Crystal & Space group & Case & Method & Result & expt. \\
\hline
silicon carbide & P3m1, No. 156 & +1.5% (10-10) biaxial strain & HSE06 & computed bandgap 2.48 eV & unstrained SiC (4H, P63mc): band gap = 3.26 eV (below 5 K) \\
Zn4SSe2Te & P3m1, No. 156 & +1.6% (0001) biaxial strain & r2SCAN & electron effective mass 0.15 m_e & - \\